AM05 predicts that AgInSn2 (P4/mmm) (+6.75% shear strain between [100] and [001]) (remark: doubtful) has an energy relative to the unstrained cell of 2.603 meV/atom.

LDA predicts that Mg3Cd2ZnS6 (P3m1) has a calculated band gap of 1.48 eV.

r2SCAN predicts that PdF4 (palladium tetrafluoride) (Fdd2) (+2.4% biaxial strain in the (001) plane, other dimensions held) has an energy relative to the unstrained cell of 5.836 meV/atom and a mean in-plane stress, positive in tension of 2.970 GPa.

rVV10 gives HfSnS2Se2 (Cm) (-4.5% uniaxial strain along [001], other dimensions held) a lowest optical phonon at the zone centre (negative if imaginary) of 47.95 cm⁻¹.

r²SCAN0 gives NaLaS2 (sodium lanthanum sulfide) (R-3m) a calculated band gap of 4.33 eV.

PBEsol gives Mg2BiSbO6 (R-3) a mean electron mass of 0.38 electron masses.

PBEsol predicts that TiMn2Ga (Fm-3m) (-2.4% biaxial strain in the (001) plane) has a net moment of 0.73 μB per atom.

PBEsol predicts that SrZnSi2N4 (I-4) has a static permittivity of 15.2.